Ir₃Nb (space group Pm-3m, cubic), under uniaxial strain of +3% in the [111] direction | optB88-vdW | density of electronic states g(E) within roughly 0.2 eV on either side of the Fermi level 0.436 states/eV per atom | mean carrier speed at the Fermi energy 5.930 10⁵ m/s | strain energy per atom 23.07 meV/atom | σ (uniaxial, tension positive) 15.95 GPa
Ti3VC2As2 (space group P3m1) | r2SCAN | density of electronic states g(E) within roughly 0.2 eV on either side of the Fermi level 0.525 states/eV per atom
ZrNbSb (space group I4/mmm), +2% biaxial strain in the (100) plane, other dimensions held | PBEsol | density of electronic states g(E) within roughly 0.2 eV on either side of the Fermi level 0.601 states/eV per atom | strain energy per atom 15.30 meV/atom | average in-plane normal stress (+ tensile, − compressive) 5.620 GPa
PbHgCu₂S₂Se₂ (space group Fmm2, orthorhombic) | PBEsol | density of electronic states g(E) within roughly 0.2 eV on either side of the Fermi level 0.303 states/eV per atom | Voigt–Reuss–Hill shear modulus 18.15 GPa | E_VRH 49.71 GPa | Poisson's ratio from the Hill-averaged bulk and shear moduli 0.369 | longitudinal sound velocity vl (polycrystalline) 3.599 km/s | transverse wave speed cT in a polycrystalline solid 1.638 km/s
Ir₇Co (space group Fm-3m, cubic) | LDA | density of electronic states g(E) within roughly 0.2 eV on either side of the Fermi level 1.231 states/eV per atom | largest atomic spin magnetic moment 0.000 μ_B
CuTl₂SbS₄ (space group I-42m, tetragonal) | MS-B86bl | density of electronic states g(E) within roughly 0.2 eV on either side of the Fermi level 0.126 states/eV per atom
Ta2RuN (space group P-6m2) | PBEsol | density of electronic states g(E) within roughly 0.2 eV on either side of the Fermi level 0.884 states/eV per atom | mean carrier speed at the Fermi energy 2.932 10⁵ m/s | orientationally averaged unscreened plasma frequency 4.561 eV | ωp (basal plane) 5.269 eV | c-axis Drude plasma frequency 2.625 eV | directionally averaged resistivity–mean free path product 8.734 10⁻¹⁶ Ω m²
MgScCu2 (space group P63/mmc) | r2SCAN | density of electronic states g(E) within roughly 0.2 eV on either side of the Fermi level 0.693 states/eV per atom
Al₂Sr (space group P4/nmm, tetragonal) | OFR2 | density of electronic states g(E) within roughly 0.2 eV on either side of the Fermi level 0.244 states/eV per atom
GaAuSe₂ (space group R-3m, rhombohedral) | optB88-vdW | density of electronic states g(E) within roughly 0.2 eV on either side of the Fermi level 0.089 states/eV per atom
Ti5VNiPd (space group Pmm2), +4.5% biaxial strain in the (100) plane | rMS-RPBEl | density of electronic states g(E) within roughly 0.2 eV on either side of the Fermi level 1.196 states/eV per atom | strain energy per atom 46.24 meV/atom | average in-plane normal stress (+ tensile, − compressive) 9.815 GPa
Hf₄O (space group Pm-3m, cubic) | WC | density of electronic states g(E) within roughly 0.2 eV on either side of the Fermi level 0.723 states/eV per atom